## In2Ga2AlP5 in C2, C2 order
DFT (r2SCAN) results
density: 4.084 g/cm³
mean distance to the nearest neighbour: 2.412 Å
lattice constant a: 5.625 Å
lattice constant b: 28.33 Å
lattice constant c: 5.623 Å
β of the conventional cell: 90.04 °

## Co₂NiAl₆ in P3̄m1, trigonal
DFT (PBE) results
density: 4.120 g/cm³
mean distance to the nearest neighbour: 2.446 Å
lattice constant a: 4.001 Å
lattice constant c: 9.842 Å
mean distance from the Al site to its first shell of neighbours: 2.578 Å

## Ge₂SbGaTe₅ in P3m1, trigonal, P3m1 configuration, 30% heteroatomic pairs
rev-vdW-DF2 results
density: 6.262 g/cm³
mean distance to the nearest neighbour: 2.897 Å
lattice constant a: 4.175 Å
lattice constant c: 34.25 Å

## Ga₅YN₆ in Cm, monoclinic
DFT (PBEsol) results
density: 5.848 g/cm³
mean distance to the nearest neighbour: 1.962 Å
lattice constant a: 12.01 Å
lattice constant b: 3.276 Å
lattice constant c: 7.782 Å
β of the conventional cell: 104.7 °